Computed values

Calculations on interstitial sodium in ferroelectric LiO3Ta (R3c) with r2SCAN with HSE06 band edges (remark: a lower state may be missing; a further charge may be stable) yield a lowest stable defect charge state of 0.00 e.
With harmonic transition-state theory on rev-vdW-DF2, we obtain for the reaction CH2OH* → CH2* + OH* on Pt(111) (remark: this method missed its lab check on barriers) a log10 k_f(200 °C) in s⁻¹ of -0.5, a log10 k_f(300 °C) in s⁻¹ of 2.0, a log10 k_f(400 °C) in s⁻¹ of 3.7 and a log₁₀(k_−1/s⁻¹), reverse step, per site with θ = 1 for each reacting adsorbate, T = 300 °C of 7.5.
Calculations on decomposition of adsorbed COH to adsorbed OH and adsorbed atomic carbon on Al/Ir-terminated IrAl(110) with RPBE//rev-vdW-DF2 yield an activation barrier relative to the adsorbed reactant of 1.08 eV.
With r2SCAN, we obtain for a Zn atom (bonded to 4 O; 3.46 Å from the defect) (the higher in coupling of 2 such) at an O vacancy holding one H (charge +1; as H on metal; the missing O was bonded to 2 In and 1 Zn; nearest metals Zn at 1.8 Å, In at 2.1 Å, Zn at 2.7 Å, In at 2.7 Å and Zn at 2.9 Å) in amorphous indium-zinc oxide (1:3 In:Zn) (remark: such values missed their lab check; a learned potential made the glass; includes a lasting rearrangement of the glass) a QCC C_Q for Zn-67 of 46.8 MHz and a quadrupole asymmetry parameter η of 0.17.
Calculations on the reaction HfCp(NMe2)3 → C11H22HfN3* + H* (by C-H scission; HfCp(NMe2)3 = (cyclopentadienyl)tris(dimethylamido)hafnium) at a full inhibitor layer of methanethiol (bound by MeSH → CH3S* + ½ H2; 8.1 per nm²) on clean W(110) surface (1.48 nm² supercell, gas pressure 10 Pa) with transition-state theory on rev-vdW-DF2//r2SCAN+rVV10 (remark: not checked against measurements; with estimated vibrations) yield an Arrhenius activation energy of the reaction from the adsorbed state at 250 °C of 3.40 eV, a log10 of the first-order rate constant for reaction of the adsorbed species, in s⁻¹, at 250 °C of -24.5 and a log10 of the fraction of impinging molecules that react at 250 °C of -38.7.
Calculations on Heusler InNi2Zr (relaxed using the r2SCAN functional) with HSE06 + Boltzmann transport with a constant mean free path (remark: not checked against measurements) yield a three-axis average of the transverse orbital MR at a field-mean free path product of 100 T nm of 1.7 %, a three-axis average of the transverse orbital MR at a field-mean free path product of 1000 T nm of 43 %, a three-axis-averaged longitudinal orbital magnetoresistance at Bλ = 100 T·nm of 1.2 % and a three-axis-averaged longitudinal orbital magnetoresistance at Bλ = 1000 T·nm of 18 %.
Calculations on nitrogen replacing selenium in orthorhombic AsGeSe (Pnna) (chemical potentials referenced to the elemental phases) with r2SCAN+rVV10 with HSE06 band edges (remark: not checked against measurements) yield an E_form (E_F at midgap) of 2.14 eV and a most stable charge state with the Fermi level at midgap of -1 e.
Calculations on the coincidence interface of Al-terminated θ-CuAl2(001) with two sheets of graphene (lattice-matched at 3:20 surface cells with a 15° twist, mismatch strain of 3.5% and -0.4% taken up by graphene) with r2SCAN+rVV10 (remark: the same calculation in r2SCAN missed its lab check; an idealized interface; the partner is strained, as a thick film wouldn't be; a lower structure may exist) yield an interfacial work of adhesion of 0.35 J/m2.
With RPBE on rescaled r2SCAN geometries (VASP), we obtain for nitrogen interstitial at an intrinsic-type stacking fault with (111) fault plane in cubic Ru (Fm-3m) (remark: not checked against measurements) a segregation energy at the lowest-energy site in the fault (negative = bound) of 0.952 eV and a ΔE_seg (most favorable site near the fault, negative = segregation favored) of 0.098 eV.
With CCSD(T)//ωB97X-D3(BJ), we obtain for the gas-phase dissociative electron attachment e⁻ + YCl2(SMe) → YCl(SMe) + Cl⁻ (remark: not checked against measurements) a 0 K thermochemical threshold energy of 1.86 eV.
Calculations on the reaction Mo((CH3)3CN)(N(CH3)2)2* → Mo((CH3)3CN)(N(CH3)2)* + N(CH3)2* on Mo(321) with rev-vdW-DF2 (remark: this method missed its lab check) yield an activation barrier relative to the adsorbed reactant of 0.27 eV.
Calculations on the conversion of adsorbed Rh(CH2CHCH2)3 and adsorbed hydrogen into adsorbed Rh(CH2CHCH2)2 and adsorbed CH3CHCH2 on Rh(111) with optB88-vdW//rev-vdW-DF2 (remark: this method puts whole depositions too far uphill) yield a ΔE of reaction with adsorbates at infinite separation of -2.16 eV.